We ran harmonic transition-state theory on rev-vdW-DF2 on NH<sub>3</sub>* dissociation to NH<sub>2</sub>* + H* on O/Ru(10-15) with 8.9 O atoms/nm² (1.35 nm² of surface per periodic cell) (remark: this method missed its lab check on clean surfaces' barriers; the barrier may be too high, as the path starts above the reactants' lowest state; the layer rearranges into a higher form than its reference, and a lower one may exist; the search may have missed a lower arrangement of the layer; any barrier to entering the layer is left out) and found that its base-10 logarithm of the reaction probability per incident gas molecule at 300 °C, if not blocked by the layer is -4.1.
When CO<sub>2</sub>* dissociation to CO* + O* on C/Mo(110) with 5.3 C atoms/nm² (1.12 nm² of surface per periodic cell) is calculated with harmonic transition-state theory on rev-vdW-DF2 (remark: this method missed its lab check on clean surfaces' barriers; the layer has a lower arrangement that the search missed; the surface itself rearranges; any barrier to entering the layer is left out), the base-10 logarithm of the reaction probability per incident gas molecule at 300 °C, if not blocked by the layer is 0.0.
We ran harmonic transition-state theory on rev-vdW-DF2 on HCl* → Cl* + H* on Cl-precovered Rh(111) (4.0 Cl atoms/nm²) (1.01 nm² of surface per periodic cell) (remark: this method missed its lab check on clean surfaces' barriers; any barrier to entering the layer is left out; the saddle is mainly another motion than the bond's breaking) and found that its base-10 logarithm of the reaction probability per incident gas molecule at 300 °C, if not blocked by the layer is -0.1.